Calculated properties

Formula, Symmetry, Case, Method, Remark, Result, experiment
NbS2H, R3m, -, rev-vdW-DF2, -, elastic constant C44 16.80 GPa; Hill-averaged Poisson ratio 0.238, -
Ag2Mg3Sr, P6/mmm, -, PET-OMat-S (machine-learned potential), -, elastic constant C44 21.81 GPa; Hill-averaged Poisson ratio 0.304; longitudinal acoustic velocity (polycrystalline average) 3.853 km s⁻¹; polycrystalline transverse sound velocity 2.046 km s⁻¹; Debye temperature Θ_D from the average sound velocity 233.8 K, -
Al2BeTe4, I-4, -, PET-OMat-S+D3(BJ) (machine-learned potential), -, elastic constant C44 34.30 GPa; Hill-averaged Poisson ratio 0.232; longitudinal acoustic velocity (polycrystalline average) 3.915 km s⁻¹; polycrystalline transverse sound velocity 2.312 km s⁻¹; Debye temperature Θ_D from the average sound velocity 251.4 K, -
Sb3Te2, R-3m, -, PET-OMat-S (machine-learned potential), doubtful: it relaxed to a cell whose proportions differ from the given one's by over 8%, elastic constant C44 7.77 GPa; Hill-averaged Poisson ratio 0.360; longitudinal acoustic velocity (polycrystalline average) 2.888 km s⁻¹; polycrystalline transverse sound velocity 1.351 km s⁻¹; Debye temperature Θ_D from the average sound velocity 142.1 K, -
Ni6PtPdCo4, P3m1, 1:1 superlattice, EAM (force field), -, elastic constant C44 57.69 GPa; Hill-averaged Poisson ratio 0.337; longitudinal acoustic velocity (polycrystalline average) 4.971 km s⁻¹; polycrystalline transverse sound velocity 2.468 km s⁻¹; Debye temperature Θ_D from the average sound velocity 363.1 K, -
AuCuNi4, P-3m1, 1:1 superlattice, EAM (force field), -, elastic constant C44 41.67 GPa; Hill-averaged Poisson ratio 0.347; longitudinal acoustic velocity (polycrystalline average) 4.218 km s⁻¹; polycrystalline transverse sound velocity 2.039 km s⁻¹; Debye temperature Θ_D from the average sound velocity 295.3 K, -
BiHfSb, P4/nmm, 1:1 superlattice, DFT-HSE06, -, elastic constant C44 19.32 GPa; highest Γ-point phonon frequency of the simulation cell 160.9 cm-1; Hill-averaged Poisson ratio 0.323; longitudinal acoustic velocity (polycrystalline average) 3.465 km s⁻¹; polycrystalline transverse sound velocity 1.773 km s⁻¹; Debye temperature Θ_D from the average sound velocity 200.3 K, -
CuPdAu2Ni2Sn4, P3m1, 1 + 1 superlattice, PET-OMat-S (machine-learned potential), -, elastic constant C44 22.12 GPa; Hill-averaged Poisson ratio 0.417; longitudinal acoustic velocity (polycrystalline average) 3.427 km s⁻¹; polycrystalline transverse sound velocity 1.290 km s⁻¹; Debye temperature Θ_D from the average sound velocity 164.8 K, -
MoCoAs2, P63/mmc, -, MACE-MPA-0 (machine-learned potential), -, elastic constant C44 126.3 GPa; Hill-averaged Poisson ratio 0.289; longitudinal acoustic velocity (polycrystalline average) 5.967 km s⁻¹; polycrystalline transverse sound velocity 3.252 km s⁻¹; Debye temperature Θ_D from the average sound velocity 437.0 K, -
CuGeAsS, R3m, -, MACE-MPA-0 (machine-learned potential), -, elastic constant C44 22.11 GPa; Hill-averaged Poisson ratio 0.313; longitudinal acoustic velocity (polycrystalline average) 4.438 km s⁻¹; polycrystalline transverse sound velocity 2.314 km s⁻¹; Debye temperature Θ_D from the average sound velocity 281.0 K, -
Pd2LaSbP, P4/nmm, -, PET-OMat-S (machine-learned potential), -, elastic constant C44 30.42 GPa; Hill-averaged Poisson ratio 0.356; longitudinal acoustic velocity (polycrystalline average) 4.266 km s⁻¹; polycrystalline transverse sound velocity 2.017 km s⁻¹; Debye temperature Θ_D from the average sound velocity 246.1 K, -
Al4PtRh2, R-3m, -, PET-OMat-S (machine-learned potential), -, elastic constant C44 69.73 GPa; Hill-averaged Poisson ratio 0.299; longitudinal acoustic velocity (polycrystalline average) 5.669 km s⁻¹; polycrystalline transverse sound velocity 3.036 km s⁻¹; Debye temperature Θ_D from the average sound velocity 408.4 K, -
L10 IrTa, -, -, PET-OMat-S (machine-learned potential), -, elastic constant C44 117.7 GPa; highest Γ-point phonon frequency of the simulation cell 166.2 cm-1; Hill-averaged Poisson ratio 0.330; longitudinal acoustic velocity (polycrystalline average) 4.529 km s⁻¹; polycrystalline transverse sound velocity 2.280 km s⁻¹; Debye temperature Θ_D from the average sound velocity 301.2 K, -
hexagonal cadmium telluride, -, -, PET-OMat-S+D3(BJ) (machine-learned potential), -, elastic constant C44 10.40 GPa; Hill-averaged Poisson ratio 0.363; longitudinal acoustic velocity (polycrystalline average) 3.146 km s⁻¹; polycrystalline transverse sound velocity 1.459 km s⁻¹; Debye temperature Θ_D from the average sound velocity 150.0 K, "CdTe (F-43m): Poisson's ratio 0.4; CdTe (phase not stated): Debye temperature 158 K (low-temperature limit); CdTe (zincblende, F-43m): longitudinal speed of sound 3.35 km/s, transverse speed of sound 1.7 km/s (300 K)"
α-Ta2C, P-3m1, -, MACE-MPA-0 (machine-learned potential), -, elastic constant C44 105.0 GPa; Hill-averaged Poisson ratio 0.308; longitudinal acoustic velocity (polycrystalline average) 5.597 km s⁻¹; polycrystalline transverse sound velocity 2.948 km s⁻¹; Debye temperature Θ_D from the average sound velocity 408.9 K, -
Ga2Ni3Ta, P4/mmm, -, PET-OMat-S (machine-learned potential), -, elastic constant C44 101.2 GPa; highest Γ-point phonon frequency of the simulation cell 221.6 cm-1; Hill-averaged Poisson ratio 0.367; longitudinal acoustic velocity (polycrystalline average) 4.716 km s⁻¹; polycrystalline transverse sound velocity 2.163 km s⁻¹; Debye temperature Θ_D from the average sound velocity 309.0 K, -